| Crystal | Space group | Case | Theory | Remark | Result |
|---|---|---|---|---|---|
| m-ZrO2 | - | substitutional nickel on the zirconium site (Ni_Zr), charge +2, spin 1, about C1 symmetry, nucleus: O with 1 Ni at 1.86 Å and 2 Zr at 2.11 to 2.17 Å, 2.59 Å from the atom with the most spin | DD-PBE0 on HSE06 geometries | a lower, rearranged state exists | ¹⁷O hyperfine coupling (Axx + Ayy + Azz)/3 -2.99 MHz; ¹⁷O dipolar hyperfine coupling T (A∥ = a_iso + 2T) -3.42 MHz; ¹⁷O quadrupole coupling constant -7.99 MHz; local spin population from Voronoi analysis 0.030 electrons |
| HfZrO4 | Pc | Mg on Hf's site next to Ti on Hf's site, polar orthorhombic phase, Hf and Zr in alternate (001) planes, charge -1, spin 1/2, about C1 symmetry, nucleus: O with 2 Zr at 2.04 to 2.15 Å and 1 Hf at 2.15 Å, 2.81 Å from the atom with the most spin | r²SCAN on HSE06 geometries | this charge is never the stable one; in a test radical the isotropic part was over 25% off the all-electron value | ¹⁷O hyperfine coupling (Axx + Ayy + Azz)/3 -5.94 MHz; ¹⁷O dipolar hyperfine coupling T (A∥ = a_iso + 2T) -4.79 MHz |
| corundum (Al2O3) | - | substitutional carbon on the oxygen site adjacent to substitutional calcium on the aluminum site (C_O–Ca_Al), charge -1, spin 1, about C1 symmetry, nucleus: O with 4 Al at 1.85 to 2.01 Å, 2.63 Å from the atom with the most spin | DD-PBE0 on HSE06 geometries | - | ¹⁷O hyperfine coupling (Axx + Ayy + Azz)/3 -12.7 MHz; ¹⁷O dipolar hyperfine coupling T (A∥ = a_iso + 2T) -3.95 MHz; ¹⁷O quadrupole coupling constant 2.71 MHz; local spin population from Voronoi analysis 0.047 electrons |
| monoclinic HfO2 | P21/c | Ti on Hf's site next to Y on Hf's site, charge 0, spin 1/2, about C1 symmetry, nucleus: O with 1 Ti at 1.87 Å, 1 Hf at 2.13 Å and 1 Y at 2.46 Å, 2.26 Å from the atom with the most spin | r²SCAN on HSE06 geometries | a lower, rearranged state exists; in a test radical the isotropic part was over 25% off the all-electron value | ¹⁷O hyperfine coupling (Axx + Ayy + Azz)/3 -49.9 MHz; ¹⁷O dipolar hyperfine coupling T (A∥ = a_iso + 2T) -44.2 MHz |
| HfSiO4 | I41/amd | F on O's site next to interstitial H, charge -1, spin 1/2, about C1 symmetry, nucleus: O with 1 Si at 1.61 Å and 2 Hf at 2.20 Å, 2.2 Å from the atom with the most spin | DFT-HSE06 | this charge is never the stable one | ¹⁷O hyperfine coupling (Axx + Ayy + Azz)/3 1.96 MHz; ¹⁷O dipolar hyperfine coupling T (A∥ = a_iso + 2T) -1.96 MHz; local spin population from Voronoi analysis 0.042 electrons; p-projected spin magnetization within the atom's PAW sphere 0.002 electrons |
| monoclinic Ga2O3 | - | substitutional iron on the gallium site (Fe_Ga), charge -1, spin 2, on the Ga site with 6 O at a mean 2.00 Å, about Cs symmetry, nucleus: O with 3 Ga at 1.84 to 2.04 Å and 1 Fe at 2.10 Å, 2.1 Å from the atom with the most spin, mean of 3 alike | r²SCAN on HSE06 geometries | in a test radical the isotropic part was over 25% off the all-electron value | ¹⁷O hyperfine coupling (Axx + Ayy + Azz)/3 -9.92 MHz; ¹⁷O dipolar hyperfine coupling T (A∥ = a_iso + 2T) -2.03 MHz |
| zircon (ZrSiO4) | - | substitutional aluminum on the silicon site (Al_Si), charge +1, spin 1, about C2 symmetry, nucleus: O with 1 Al at 1.79 Å and 2 Zr at 2.23 to 2.38 Å, with the most spin, mean of 2 alike | PBEsol on HSE06 geometries | a lower, rearranged state exists; not a gapped ground state in this method | ¹⁷O hyperfine coupling (Axx + Ayy + Azz)/3 -8.94 MHz; ¹⁷O dipolar hyperfine coupling T (A∥ = a_iso + 2T) -32.2 MHz; ¹⁷O quadrupole coupling constant -6.01 MHz; local spin population from Voronoi analysis 0.500 electrons |